Computed values

- diffusion of the interstitial O along the Σ5 (210)[001] symmetric tilt grain boundary in fluorite NiSi2: r2SCAN meta-GGA (remark: not checked against measurements; some host atoms leave their sites in the lowest form) defect segregation energy, E_seg, from the NiSi₂ bulk to the boundary (negative for attraction) -2.06 eV
- Zn-on-Si substitutional defect near the amorphous SiO₂/amorphous InGaZnO₄ heterointerface, 0.8 Å into the amorphous SiO2 from interface 2, at a site bonded to 4 O: TASK (remark: one site in one model; a metastable level in HSE06; includes a wider rearrangement of the stack; involves a charge at which the stack's own anions bond to each other; not converged with the cell's size; the same calculation in HSE06 missed its lab check) E_t − E_v (0/-1), a-InGaZnO₄ 0.46 eV